Computed values

r2SCAN + transition-state theory predicts that interstitial H in amorphous InGaZnO4 of low density (4.75 g/cm³) (168-atom sample no. 5) (remark: a learned potential made the glass; the activation energy is too high, to judge by measurements) has an activation energy of the defect's diffusivity (charge +1, 100 to 400 °C) of 1.52 eV and a log10 of the diffusivity's Arrhenius prefactor in cm²/s (charge +1, 100 to 400 °C) of -1.1.
HSE06 + transition-state theory with r2SCAN prefactors predicts that H interstitial defect in amorphous Ga2O3 (S5 (180-atom structural model)) (remark: a learned potential made the glass; the activation energy is too high, to judge by measurements) has an activation energy of the defect's diffusivity (charge +1, 100 to 400 °C) of 1.38 eV and a log10 of the diffusivity's Arrhenius prefactor in cm²/s (charge +1, 100 to 400 °C) of -1.3.
HSE06 (relaxed in HSE06) + transition-state theory with r2SCAN prefactors gives H_i in a-Ga-Zn-O (Ga:Zn = 1:2) (S1 (156-atom structural model)) (remark: a learned potential made the glass; the activation energy is too high, to judge by measurements) an activation energy of the defect's diffusivity (charge +1, 100 to 400 °C) of 1.19 eV and a log10 of the diffusivity's Arrhenius prefactor in cm²/s (charge +1, 100 to 400 °C) of -2.0.
HSE06 + transition-state theory with r2SCAN prefactors predicts that oxygen vacancy in 10:1:1 amorphous In-Ga-Zn oxide (In:Ga:Zn cation ratio) (S2 (177-atom structural model)) (remark: a learned potential made the glass; not checked against measurements; the highest saddle's energy is only estimated) has an activation energy of the defect's diffusivity (charge +2, 100 to 400 °C) of 1.34 eV and a log10 of the diffusivity's Arrhenius prefactor in cm²/s (charge +2, 100 to 400 °C) of -1.8.
HSE06 (relaxed in HSE06) + transition-state theory with r2SCAN prefactors gives hydrogen interstitial defect in amorphous In-Ga-Zn oxide of metal composition In:Ga:Zn = 1:3:6 (S1 (154-atom structural model)) (remark: a learned potential made the glass; the activation energy is too high, to judge by measurements) an activation energy of the defect's diffusivity (charge +1, 100 to 400 °C) of 1.19 eV and a log10 of the diffusivity's Arrhenius prefactor in cm²/s (charge +1, 100 to 400 °C) of -1.4.
DD-PBE0 + transition-state theory with r2SCAN prefactors gives H_i in a-In-Ga-O (In:Ga = 2:1) (S5 (180-atom structural model)) (remark: a learned potential made the glass; the activation energy is too high, to judge by measurements) an activation energy of the defect's diffusivity (charge +1, 100 to 400 °C) of 1.18 eV and a log10 of the diffusivity's Arrhenius prefactor in cm²/s (charge +1, 100 to 400 °C) of -1.7.
DD-PBE0 + transition-state theory with r2SCAN prefactors predicts that oxygen vacancy (V_O) in amorphous indium zinc oxide with In:Zn = 2:1 (average of all samples) (remark: a learned potential made the glass; not checked against measurements) has an activation energy of the defect's diffusivity (charge +2, 100 to 400 °C) of 1.13 eV.
DD-PBE0 + transition-state theory with r2SCAN prefactors gives H_i in a-Ga-Zn-O (Ga:Zn = 2:1) (S4 (168-atom structural model)) (remark: a learned potential made the glass; the activation energy is too high, to judge by measurements) an activation energy of the defect's diffusivity (charge +1, 100 to 400 °C) of 1.43 eV and a log10 of the diffusivity's Arrhenius prefactor in cm²/s (charge +1, 100 to 400 °C) of -0.6.
DD-PBE0 + transition-state theory with r2SCAN prefactors predicts that hydrogen interstitial defect in amorphous In-Ga-Zn oxide of metal composition In:Ga:Zn = 1:1:2 (S8 (162-atom structural model)) (remark: a learned potential made the glass; the activation energy is too high, to judge by measurements) has an activation energy of the defect's diffusivity (charge +1, 100 to 400 °C) of 1.05 eV and a log10 of the diffusivity's Arrhenius prefactor in cm²/s (charge +1, 100 to 400 °C) of -2.1.
HSE06 + transition-state theory with r2SCAN prefactors gives an O vacancy in amorphous Ga-Zn oxide (Ga:Zn = 1:1) (162-atom sample no. 4) (remark: a learned potential made the glass; not checked against measurements; corrected for the glass's own relaxation) an activation energy of the defect's diffusivity (charge +2, 100 to 400 °C) of 1.78 eV and a log10 of the diffusivity's Arrhenius prefactor in cm²/s (charge +2, 100 to 400 °C) of -1.9.